Computed values

rhombohedral AuPd2Si4 (R-3m), aluminum substituting for silicon (7-fold site), 1 of 28 replaced; MACE-MPA-0 (machine-learned potential); substitution energy: -1.12 eV